Computed values

- tetragonal Sc₂Pd₂Pb in P4/mbm: DFT (PBEsol) (remark: doubtful) density of states within about 0.2 eV of the Fermi level 0.515 states/eV per atom
- Mg4RuAu3 in P4/mmm: DFT (PBEsol) density of states within about 0.2 eV of the Fermi level 0.579 states/eV per atom
- orthorhombic AgTeS₂ in Pmn2₁, under an applied pressure of 3 GPa: TASK density of states within about 0.2 eV of the Fermi level 0.189 states/eV per atom
- tetragonal MnRuNi₂Al₄ in P4/mmm: AM05 density of states within about 0.2 eV of the Fermi level 0.552 states/eV per atom, spin polarisation near the Fermi level -35.28 %, largest spin moment on one atom 2.193 μB
- tetragonal Sr₂PtCoSi₂ in P-4m2, -0.8% (001) biaxial strain: DFT (r2SCAN) density of states within about 0.2 eV of the Fermi level 0.385 states/eV per atom, energy relative to the unstrained cell 1.203 meV/atom, mean in-plane stress, positive in tension -1.043 GPa
- orthorhombic Fe₂PdAl₂B₂ in Cmmm, -0.8% (001) biaxial strain: DFT (PBEsol) density of states within about 0.2 eV of the Fermi level 0.439 states/eV per atom, spin polarisation near the Fermi level -0.08 %, largest spin moment on one atom 1.025 μB, energy relative to the unstrained cell 1.619 meV/atom, mean in-plane stress, positive in tension -3.141 GPa
- tetragonal Pb₂HgSTe₂ in I4/mmm, under an applied pressure of 4.5 GPa: DFT (r2SCAN) density of states within about 0.2 eV of the Fermi level 0.084 states/eV per atom
- ZrNi4In in F-43m: DFT (PBEsol) density of states within about 0.2 eV of the Fermi level 0.851 states/eV per atom
- tetragonal CaMgNiGa₂ in P4/mmm, under an applied pressure of 6 GPa: DFT (PBEsol) density of states within about 0.2 eV of the Fermi level 0.476 states/eV per atom
- tetragonal TaNbPt₃ in P4mm: DFT (r2SCAN) density of states within about 0.2 eV of the Fermi level 0.502 states/eV per atom
- trigonal WSeTe in P3m1: DFT (LDA) density of states within about 0.2 eV of the Fermi level 0.363 states/eV per atom
- ScFe2CoC in P4/mmm: rVV10 density of states within about 0.2 eV of the Fermi level 0.906 states/eV per atom, spin polarisation near the Fermi level -56.21 %
- LaMnSb2 in P4/nmm: AM05 density of states within about 0.2 eV of the Fermi level 0.963 states/eV per atom, largest spin moment on one atom 3.487 μB
- monoclinic Ba₂LaIrO₆ in C2/m, +0.5% (001) biaxial strain: DFT (PBEsol) density of states within about 0.2 eV of the Fermi level 0.352 states/eV per atom, spin polarisation near the Fermi level -90.76 %, largest spin moment on one atom 0.840 μB, energy relative to the unstrained cell 0.286 meV/atom, mean in-plane stress, positive in tension 0.681 GPa
- tetragonal NiAuAg₄ in P4/mmm: DFT (r2SCAN) density of states within about 0.2 eV of the Fermi level 0.477 states/eV per atom
- tetragonal TaFeGa₅ in P4/mmm: rSCAN (remark: doubtful: the k-mesh, or the interpolation on it, may be too coarse) density of states within about 0.2 eV of the Fermi level 0.469 states/eV per atom
- Zn8AlGa in C2/m, -1.5% biaxial strain in the (001) plane: DFT (LDA) density of states within about 0.2 eV of the Fermi level 0.298 states/eV per atom
- cubic PbNbS₃ in Pm-3m: HISS density of states within about 0.2 eV of the Fermi level 0.312 states/eV per atom
- Hf3S in P6322: DFT (r2SCAN) density of states within about 0.2 eV of the Fermi level 0.538 states/eV per atom, shear modulus (Hill average) 45.80 GPa, Young's modulus (Hill average) 123.1 GPa, elastic constant C11 187.8 GPa, elastic constant C12 97.89 GPa, elastic constant C13 109.5 GPa
- Ag4Co in Ibam: HSE12 density of states within about 0.2 eV of the Fermi level 0.237 states/eV per atom, spin polarisation near the Fermi level 6.52 %, largest spin moment on one atom 2.260 μB
- orthorhombic Ta₂TiGe in Cmcm: WC density of states within about 0.2 eV of the Fermi level 0.734 states/eV per atom
- tetragonal MnRh₅Ag₂ in I4/mmm: DFT (r2SCAN) (remark: not the ground state) density of states within about 0.2 eV of the Fermi level 1.018 states/eV per atom, spin polarisation near the Fermi level 38.89 %, largest spin moment on one atom 3.705 μB
- rhombohedral TcF₆ in R-3: HSE06+D3(BJ) (remark: doubtful: a missing or small moment may come from starting with too little spin, or none) density of states within about 0.2 eV of the Fermi level 0.700 states/eV per atom
- SnTiS₂Se₂, free-standing 2D crystal: DFT (PBEsol) density of states within about 0.2 eV of the Fermi level 0.160 states/eV per atom
- tetragonal FePd₄Ni₄ in I4/mmm: AM05 density of states within about 0.2 eV of the Fermi level 1.105 states/eV per atom, spin polarisation near the Fermi level -71.84 %, largest spin moment on one atom 3.094 μB
- LuInSn2 in P4/nmm, +3% shear strain between [110] and [001]: DFT (r2SCAN) density of states within about 0.2 eV of the Fermi level 0.417 states/eV per atom, energy relative to the unstrained cell 1.350 meV/atom, shear stress 0.426 GPa
- LaPdPb in P-6m2: AM05 (remark: doubtful) density of states within about 0.2 eV of the Fermi level 0.442 states/eV per atom, mean Fermi velocity 4.776 10⁵ m/s
- tetragonal V₅Cu in P4/mmm, lattice fixed to that of Nb₅Cu: DFT (r2SCAN) density of states within about 0.2 eV of the Fermi level 1.579 states/eV per atom
- tetragonal WPd₂Pt in I4/mmm, +3% (001) biaxial strain: DFT (PBEsol) density of states within about 0.2 eV of the Fermi level 0.708 states/eV per atom, mean Fermi velocity 4.005 10⁵ m/s, energy relative to the unstrained cell 29.58 meV/atom, mean in-plane stress, positive in tension 9.799 GPa
- C15 HfW2 in Fd-3m, on the lattice of TaW2: r²SCAN-L density of states within about 0.2 eV of the Fermi level 0.393 states/eV per atom
- orthorhombic W₂Co₃PtNi₂ in Pmm2, under uniaxial strain of +1.5% in the [001] direction: DFT (PBEsol) density of states within about 0.2 eV of the Fermi level 0.785 states/eV per atom, energy relative to the unstrained cell 1.952 meV/atom, uniaxial stress, positive in tension 3.392 GPa
- rhombohedral HgO in R3m, lattice fixed to that of CdO: revTPSS density of states within about 0.2 eV of the Fermi level 0.098 states/eV per atom